First-principles data

Crystal & Space group & Case & Theory & Remark & Result \\
\hline
one sulfur atom introduced into the amorphous WN structure & - & in one simulation cell, at the energetically most favorable site, 2.33, 2.39, 2.46 and 2.68 Å from neighboring W atoms & r²SCAN & a most stable site has a host atom moved to another place, and a lower one may have been missed; a learned potential made the glass & Bader atomic charge q(S) -0.91 e; approximate partial volume of S 6.6 Å³; max. displacement u_max of the host atoms (reached by N) 1.58 Å \\
wurtzite AlN & P63mc & Be on Al's site next to S on N's site, charge 0, atom: S with 1 Be at 2.12 Å and 3 Al at 2.20 to 2.24 Å, part of the defect & r²SCAN & - & ground-state partial charge on sulfur from Bader analysis -1.67 e \\
bare Pnma-NiSi(010) (shortest cell edge along b) & - & S atom (bonded to 4 F, and to 2 Si of the surface) of intact adsorbed SF4, surface coverage 0.89 nm⁻² & r2SCAN on r2SCAN+rVV10 geometries & the thin slab distorts; the surface is metastable, as it has a lower form; at best metastable, as a reacted form is lower & Bader effective charge of sulfur in the ground state 1.65 e; final-state Bader charge of S, including the core-hole charge 1.14 e; adsorbate Bader electron gain in the core-hole state (overstates charge transfer) 0.85 \\
4H-SiC & - & Be substitutional on Si next to a S substitutional on C, 4H polytype, charge 0, on the C site with 4 Si at 1.89 Å and the Si site with 4 C at 1.89 to 1.90 Å, atom: S with 1 Be at 2.12 Å and 3 Si at 2.16 to 2.17 Å, part of the defect & r²SCAN & - & ground-state partial charge on sulfur from Bader analysis -1.59 e \\
zinc blende ZnS & F4̄3m & Al substitutional on Zn next to a H interstitial, net charge 0 e & r²SCAN & - & avg. Bader charge (3 S sites, 2.4 Å from defect center) -1.14 e; avg. Bader charge (2 Zn sites, 2.7 Å from defect center) 0.97 e; net atomic charge from Bader analysis for one Zn atom 2.8 Å from the center of the defect 0.97 e; partial charge q from Bader analysis of one S atom 3.4 Å away from the defect center, the lower in signed value of 2 types there -1.07 e; average Bader charge of 3 S atoms 3.4 Å from the defect center (higher-valued of 2 types at that distance) -0.93 e; avg. Bader charge (4 Zn sites, 4.1 Å from defect center) 0.94 e \\
Si0.5Ge0.5(100), with OH on each dimer's Si and H on its Ge, on alternate sides of the row & - & S atom (in F4S, which has no bond to the surface; bonded to 4 F) of reacted SF6 (split into F4S (with no bond to the surface) and 2 × F (on Si)), coverage 0.82 per nm² & r2SCAN on r2SCAN+rVV10 geometries & one random arrangement of the alloy; other products may be lower; less sure, as electrons probably drifted into a level that the hole pulls down; a charge-transfer final state, so the main line may lie higher & final-state Bader charge of S, including the core-hole charge 1.98 e; adsorbate Bader electron gain in the core-hole state (overstates charge transfer) 0.70 \\
unfunctionalized (0001) face of hexagonal La₂O₃ & - & S atom (in C2H5S; bonded to C, and to 3 La of the surface) of reacted EtSH (split into C2H5S (on La) and H (on O)), surface coverage 0.83 nm⁻² & r2SCAN on r2SCAN+rVV10 geometries & other products may be lower; a little less sure, as it converged slowly & final-state Bader charge of S, including the core-hole charge -0.39 e; adsorbate Bader electron gain in the core-hole state (overstates charge transfer) 0.26 \\
Ir & Fm-3m & cleavage through a sheet of S on Ir sites in the (111) plane, 3.91 S per nm² or 1 per 4 primitive cells of the plane, neutral cell, cut between atomic planes 2.22 Å apart, with S on the relaxed surface after cleaving & r²SCAN & - & q_Bader(S) -0.28 e; closest S-Ir contact 2.208 Å; z(S) − z(topmost host atom) 1.16 Å \\